Computed values

NiPt2 (I4/mmm, #139) was studied in r²SCAN, where its formation energy from the elements equals -0.1 eV per atom.
Within r²SCAN, Rb2ThSi3O9 (P63/m) is found to have a formation energy from the elements of -3.1 eV per atom.
Within GGA-PBEsol, Zr2SiAs3 (P-4m2, #115) is found to have a formation energy from the elements of -0.9 eV per atom.
Ti5B6 (Cmmm) was studied in r²SCAN, where its formation energy from the elements equals -1.0 eV per atom.
Within r²SCAN, NbMo4Si3 (I4/mcm) is found to have a formation energy from the elements of -0.4 eV per atom.
Within r²SCANh, K2NiP2 (Cmcm, #63) is found to have a formation energy from the elements of -0.6 eV per atom.
Within r²SCAN+rVV10, Ge2TeSe (R-3m, #166) is found to have a formation energy from the elements of -0.1 eV per atom.
antiperovskite Sr3PbO (Pm-3m, #221) was studied in r²SCAN, where its formation energy from the elements equals -1.7 eV per atom.
Rb2SiAs2 (Ibam, #72) was studied in HSE, where its formation energy from the elements equals -0.5 eV per atom.
Sc6ZnTe2 (P-62m, #189) was studied in r²SCAN+rVV10, where its formation energy from the elements equals -0.7 eV per atom.
Ca6SiO8 (Fm-3m, #225) was studied in HSE, where its formation energy from the elements equals -2.9 eV per atom.
Hf2ZrN2 (R-3m, #166) was studied in r²SCAN+rVV10, where its formation energy from the elements equals -1.7 eV per atom.
Within optB86b-vdW, MgTlAs (R-3m) is found to have a formation energy from the elements of -0.4 eV per atom.
Within r²SCAN, Tm2Ni12As7 (P-6, #174) is found to have a formation energy from the elements of -0.6 eV per atom.
MnCo4Ga3 (Fmm2, #42) was studied in r²SCAN, where its formation energy from the elements equals -0.2 eV per atom.
PrPdSn (P-62m, #189) was studied in r²SCAN, where its formation energy from the elements equals -1.0 eV per atom.